{"formula": "TiCaNaCl6", "sg": "#15", "xc": "HSE", "largest unsigned sphere-projected magnetic moment among titanium sites [μB]": 0.83}
{"formula": "MnCrSc", "sg": "#24", "xc": "r²SCAN", "EFG tensor eigenvalue V_zz for Sc [×10²¹ V/m²]": 1.46, "quadrupole asymmetry parameter for scandium": 0.75, "size of the Sc NMR quadrupolar coupling C_Q [MHz]": 7.77, "highest NQR transition frequency for Sc [MHz]": 1.57, "EFG tensor eigenvalue V_zz for Cr [×10²¹ V/m²]": -1.72, "quadrupole asymmetry parameter for chromium": 0.89}
{"formula": "CaY2Se2S2", "sg": "P2/m", "xc": "r2SCAN+rVV10", "electron DOS mass m_de [mₑ]": 0.77, "N_c at 300 K [cm^-3]": 1.7e+19, "energy separation to the next conduction band [eV]": 0.38, "hole eff. mass [mₑ]": 1.1, "density of states effective mass of holes [mₑ]": 2.1, "300 K effective density of valence-band states N_V [cm^-3]": 7.9e+19}
{"formula": "NpLaRb2Se4", "sg": "#10", "xc": "r2SCAN+rVV10 shifted to the HSE06 gap", "theoretical onset energy in excess of the band gap E_g [eV]": 0.01, "absorption threshold for vertical transitions at α = 10 μm⁻¹ [eV]": 2.58, "optical absorption coefficient for vertical transitions at a wavelength of 589 nm [per μm]": 2.7, "photovoltaic efficiency limit of a 0.5 μm film from direct optical transitions [%]": 26.4}
{"formula": "NpSe2S", "sg": "#11", "xc": "r2SCAN+rVV10", "first-neighbor distance r(Se–Se) [Å]": 2.33, "Np–S nearest-neighbor distance [Å]": 2.75}
{"formula": "Ti4O7", "sg": "#1", "xc": "r2SCAN+U shifted to the HSE06 gap", "index of refraction at 53° to the b-axis for a wavelength of 589 nm": 1.61, "refractive index at 589 nm at 36° to the c axis": 1.98, "refractive index n at 37° from [100] (λ = 589 nm)": 2.16}
{"formula": "SnAgY3S7", "sg": "#173", "xc": "r²SCAN", "Sn–S nearest-neighbor distance [Å]": 2.39, "Ag–S nearest-neighbor distance [Å]": 2.52, "Y–S nearest-neighbor distance [Å]": 2.72}
{"formula": "GaCu2SmSr2O7", "sg": "#46", "xc": "r2SCAN+U", "net magnetic moment excluding 4f moments [μB per formula unit]": 0.00}